DFT results

r2SCAN+rVV10 with HSE06 band edges run on CaF2(111)/cubic ZnS(111)B interface, coincidence cell 3 finished: VBO (CaF2 − ZnS) = -3.66 eV, CBO (CaF2 − ZnS) = 2.43 eV
HSE06 with r2SCAN's spin-orbit shift run on bilayer with SnSb2Te4 on top of MoSe2 finished: calculated energy gap of MoSe2 = 1.79 eV, calculated energy gap of SnSb2Te4 = 0.585 eV
r2SCAN+rVV10 run on KMgF3(100) covered by LaRh(010) (remark: this method failed a lab check: work of separation) finished: work of separation = 1.31 J m-2
r2SCAN with HSE06 band edges run on film of Ru on AlP(001) (remark: this method failed a lab check: a barrier's change between two contacts on one III–V crystal; this method failed a lab check: a barrier's change between two nitrides or other such compounds on Si or Ge) finished: Ec − EF at the interface = 0.777 eV, EF − Ev at the interface = 1.48 eV
r2SCAN+rVV10 run on Ca3SiO(110) covered by Cu2SnTe3(101) finished: minimum interfacial distance = 2.28 angstrom, dipole potential step across the interface = 1.78 eV
r2SCAN run on monoclinic HgCd2O3 (#12) finished: compression modulus = 72 GPa
r2SCAN+rVV10 run on BaI2(101) covered by rhombohedral Al2O3(01-12) finished: work of separation = 0.491 J m-2, minimum interfacial distance = 2.81 angstrom, dipole potential step across the interface = -1.65 eV
r2SCAN run on amorphous SiO2/HfO2 interface modified by an oxide layer of 75 at.% Dy and 25 at.% Sn on a cation basis (remark: a learned potential made the glass) finished: ΔVth = -0.245 V, increase in total thickness (Δd) = 2.59 angstrom, energy per cation with respect to the bulk crystalline oxide = 0.143 eV